Simulation summary

1. CuAgP2N4 (I-4), 1:1 superlattice: LDA CBM effective mass 0.45 m0